Simulation summary

CoCs2S2F (space group P-3m1), neutral vacancy on the S sublattice (VS), vs. pure elements, 24 atoms/cell
functional: r²SCAN
remark: doubtful
formation enthalpy: 2.01 eV

ytterbium rhodium silicide (space group I4/mmm), neutral vacancy on the Rh sublattice (VRh), vs. pure elements, 25 atoms/cell
functional: HSE06
remark: doubtful: it includes the strain energy of another functional's geometry
formation enthalpy: 3.55 eV

Rh2MgSi (space group Fm-3m), neutral Si antisite on the Mg site (SiMg), vs. pure elements, 32 atoms/cell
functional: LDA
remark: doubtful: it includes the strain energy of another functional's geometry
formation enthalpy: 0.38 eV

Al2Ni3PdHf2 (space group P-4m2), neutral Al antisite on the Hf site (AlHf), vs. pure elements, 32 atoms/cell
functional: LDA
remark: doubtful: it includes the strain energy of another functional's geometry
formation enthalpy: 0.66 eV

Co4ScMgB4 (space group P4/mmm), neutral B antisite on the Co site (BCo), vs. pure elements, 40 atoms/cell
functional: rVV10
remark: doubtful: it includes the strain energy of another functional's geometry
formation enthalpy: 1.52 eV

RuMgLi2O4 (space group P2/m), neutral Li interstitial (Li_i), vs. pure elements, 32 atoms/cell
functional: MACE-MPA-0 (machine-learned potential)
remark: doubtful
formation enthalpy: -0.76 eV

AlGa3P2As2 (space group Amm2), neutral vacancy on the P sublattice (VP) (next to 4 Ga), vs. pure elements, 32 atoms/cell
functional: PBEsol
formation enthalpy: 3.34 eV

Hg2Cd4S5Te (space group C222), neutral vacancy on the Cd sublattice (VCd), vs. pure elements, 24 atoms/cell
functional: r²SCAN+D4
remark: doubtful: it includes the strain energy of another functional's geometry
formation enthalpy: 3.74 eV